- Si0.5Ge0.5(100)-(2×1), with one H on each dimer atom, band of the Hf-N stretch of N bonded to two C and Hf (mixed with the rock of CH3 bonded to C; 2 modes per cell) at the reacting site after the step Si-H* + Hf(NEtMe)4 → Si-Hf(NEtMe)3* + HNEtMe, 1.2 nm² cell: PBEsol (remark: not checked against measurements; one random arrangement of the alloy; the product may have lower forms; rough, from few k-points) in-plane IR intensity per cell (x + y) 63 km/mol
- ZnF2(101) facet, reaction ZnCl2* → Zn vacancy + ZnCl2(g) at a top Zn atom (originally bonded to 5 F), 1.32 nm² supercell: ωB97M-V//r2SCAN+rVV10 (remark: not checked against measurements; a state may be metastable) desorption energy (E_des) of the etch product 2.93 eV
- diamond cubic Si [No. 227], S-F pair (S_Si–F_i), overall spin moment 0 μB when the defect charge is +1, 1 μB when it is 0: HISS (remark: it has rearranged away from the named sites; such values missed their lab check) vertical photoionization energy for electron emission from charge state 0 0.06 eV, E_em^vert (h⁺ capture, initial q = 0) 1.36 eV, vertical hole photoionization energy of the defect in charge state +1 1.39 eV
- α-cristobalite SiO2(101) with 4.9 single silanols per nm², reaction O-SiHCl2* + N2O → O-SiCl2(OH)* + N2 (oxidant's insertion; following O-H* + SiHCl3 → O-SiHCl2* + HCl; the grafted Si is bonded to one O of the surface), 1.63 nm² cell: transition-state theory on rev-vdW-DF2//r2SCAN+rVV10 (remark: not checked against measurements) log10 reaction rate (s⁻¹ per free site, from the gas, 1 Torr, 100 °C) -19.1, log10 reaction rate (s⁻¹ per free site, from the gas, 1 Torr, 200 °C) -14.4, log10 reaction rate (s⁻¹ per free site, from the gas, 1 Torr, 300 °C) -11.3, log10 reaction rate (s⁻¹ per free site, from the gas, 1 Torr, 400 °C) -9.0, log10 k for the surface reaction of the adsorbed reactant (k in s⁻¹, 100 °C) -12.3, log10 k for the surface reaction of the adsorbed reactant (k in s⁻¹, 200 °C) -7.1